Calculated properties

We ran GGA-PBE on Sc2GaAl3N6 (Cm) and found that its energy per atom referenced to the C2/m-ordered phase with 57% unlike pairs is -24.88 meV per atom.